Simulation summary

At the DFT-PBEsol level, Ca3TiCAs2 (P-6m2) (remark: not the ground state) shows a density of states within about 0.2 eV of the Fermi level of 0.577 states/eV per atom, a spin polarisation near the Fermi level of 13.71 % and a largest spin moment on one atom of 0.909 μB.
At the DFT-PBE level, AgPd2FeO4 (C2/m) (-3% (001) biaxial strain) shows a density of states within about 0.2 eV of the Fermi level of 0.572 states/eV per atom, a spin polarisation near the Fermi level of -20.14 % and a largest spin moment on one atom of 1.779 μB.
According to DFT-PBEsol, L12 Pt3Ga has a density of states within about 0.2 eV of the Fermi level of 0.625 states/eV per atom, a mean Fermi velocity of 3.541 10⁵ m/s, a shear modulus (Hill average) of 94.49 GPa, a Young's modulus (Hill average) of 251.8 GPa, an elastic constant C11 of 347.4 GPa and an elastic constant C12 of 201.6 GPa.
At the rev-vdW-DF2 level, Cu2PbSnS5 (P3m1) shows a density of states within about 0.2 eV of the Fermi level of 0.697 states/eV per atom.
At the LAK level, TaMoN (P4/nmm) shows a density of states within about 0.2 eV of the Fermi level of 0.250 states/eV per atom.
According to DFT-PBE, AgCuAl2 (P4mm) (ε = +3% along [100], all other strain components zero) has a density of states within about 0.2 eV of the Fermi level of 0.374 states/eV per atom.
According to AM05, hexagonal tungsten monocarbide has a density of states within about 0.2 eV of the Fermi level of 0.145 states/eV per atom.
According to DFT (r2SCAN), TaNbCo6 (P-6m2) ([0001] axis strained uniaxially by +1.2%) has a density of states within about 0.2 eV of the Fermi level of 0.839 states/eV per atom, an energy relative to the unstrained cell of 1.987 meV/atom and a uniaxial stress, positive in tension of 4.769 GPa.
At the WC level, FeCoPtNi (Pmmm) (+0.75% (001) biaxial strain) shows a density of states within about 0.2 eV of the Fermi level of 0.734 states/eV per atom, a mean Fermi velocity of 3.386 10⁵ m/s, a spin polarisation near the Fermi level of -53.21 % and a largest spin moment on one atom of 2.941 μB.
According to PW91, HfCr (P-6m2) has a density of states within about 0.2 eV of the Fermi level of 0.920 states/eV per atom, a mean Fermi velocity of 3.294 10⁵ m/s, a spin polarisation near the Fermi level of 27.29 % and a largest spin moment on one atom of 2.339 μB.
According to MS2, hcp Ru (P63/mmc) (at 7.5 GPa) has a density of states within about 0.2 eV of the Fermi level of 0.757 states/eV per atom and a mean Fermi velocity of 6.789 10⁵ m/s.
According to MS2, NaLiAl2Se4 (P4/mmm) has a density of states within about 0.2 eV of the Fermi level of 0.276 states/eV per atom.
At the DFT-PBEsol level, Ti3Ga (Fm-3m) shows a density of states within about 0.2 eV of the Fermi level of 1.232 states/eV per atom, a mean Fermi velocity of 2.063 10⁵ m/s, a spin polarisation near the Fermi level of 0.54 %, a shear modulus (Hill average) of 35.42 GPa, a Young's modulus (Hill average) of 96.98 GPa and a largest spin moment on one atom of 0.661 μB.
According to DFT-PBEsol, CoNiGe4 (R-3m) has a density of states within about 0.2 eV of the Fermi level of 0.340 states/eV per atom.
At the DFT-PBEsol level, Ni3Sn4 (C2/m) ([001] axis strained uniaxially by -1.5%) shows a density of states within about 0.2 eV of the Fermi level of 0.408 states/eV per atom, an energy relative to the unstrained cell of 1.790 meV/atom and a uniaxial stress, positive in tension of -2.146 GPa.
At the DFT (LDA) level, CdI2-type iron dibromide shows a density of states within about 0.2 eV of the Fermi level of 1.261 states/eV per atom, a mean Fermi velocity of 0.828 10⁵ m/s, a spin polarisation near the Fermi level of -100 % and a largest spin moment on one atom of 3.330 μB. Measurements on FeBr2 (P-3m1) find an ordered moment of 4.4 μB (CdI2 type, for Fe, extrapolated to 0 K).
According to DFT-PBE, hcp indium metal (remark: doubtful: the k-mesh, or the interpolation on it, may be too coarse) has a density of states within about 0.2 eV of the Fermi level of 0.475 states/eV per atom and a mean Fermi velocity of 12.81 10⁵ m/s.
At the DFT-PBEsol level, YVCoCu (Amm2) (cell parameters taken from YVCoAu) (remark: doubtful) shows a density of states within about 0.2 eV of the Fermi level of 0.662 states/eV per atom.
According to DFT (r2SCAN), MgZnTe2 (R-3m) (remark: doubtful) has a density of states within about 0.2 eV of the Fermi level of 0.166 states/eV per atom.
According to DFT-PBEsol, an atomically thin sheet of iron monosulfide (FeS) has a density of states within about 0.2 eV of the Fermi level of 0.517 states/eV per atom.
At the DFT-PBEsol level, CdPbS2 (P4/mmm) (at 4 gigapascals) shows a density of states within about 0.2 eV of the Fermi level of 0.140 states/eV per atom.
According to DFT-PBEsol, ScTaO2 (Pnnm) (+0.5% (100) biaxial strain) has a density of states within about 0.2 eV of the Fermi level of 0.300 states/eV per atom, an energy relative to the unstrained cell of 0.658 meV/atom and a mean in-plane stress, positive in tension of 2.592 GPa.
At the DFT-PBE level, AlCoGeN (P-6m2) (at 1.5 gigapascals) shows a density of states within about 0.2 eV of the Fermi level of 0.493 states/eV per atom.
At the PW91 level, ZrWN2 (P-3m1) shows a density of states within about 0.2 eV of the Fermi level of 0.278 states/eV per atom and a mean Fermi velocity of 3.986 10⁵ m/s.
According to DFT-PBEsol, PdAu4 (C2/m) (remark: doubtful: the k-mesh, or the interpolation on it, may be too coarse) has a density of states within about 0.2 eV of the Fermi level of 0.328 states/eV per atom.
At the rev-vdW-DF2 level, NbWSe2Te2 (P3m1) shows a density of states within about 0.2 eV of the Fermi level of 0.565 states/eV per atom.
According to DFT (r2SCAN), HfTi2V2N5 (R-3m) (+0.8% uniaxial strain along [0001]) has a density of states within about 0.2 eV of the Fermi level of 0.493 states/eV per atom, an energy relative to the unstrained cell of 0.687 meV/atom and a uniaxial stress, positive in tension of 2.871 GPa.
At the r2SCAN+rVV10 level, Au3Hg2 (C2/m) shows a density of states within about 0.2 eV of the Fermi level of 0.260 states/eV per atom.
According to DFT-PBEsol, VTi2ZrN4 (P2/m) (+2% biaxial strain in the (010) plane) has a density of states within about 0.2 eV of the Fermi level of 0.448 states/eV per atom, a spin polarisation near the Fermi level of -0.82 %, a largest spin moment on one atom of 0.834 μB, an energy relative to the unstrained cell of 13.09 meV/atom and a mean in-plane stress, positive in tension of 10.71 GPa.
According to DFT (LDA), FeCoNi (I4mm) has a density of states within about 0.2 eV of the Fermi level of 1.497 states/eV per atom, a mean Fermi velocity of 1.632 10⁵ m/s, a spin polarisation near the Fermi level of -71.70 % and a largest spin moment on one atom of 2.559 μB.
According to revTPSS, LaTi3Si4 (Pm) ((010) plane strained biaxially by -3.6%, remaining dimensions unchanged) has a density of states within about 0.2 eV of the Fermi level of 0.560 states/eV per atom.
According to DFT (r2SCAN), AuNiB (Pmn21) has a density of states within about 0.2 eV of the Fermi level of 0.187 states/eV per atom.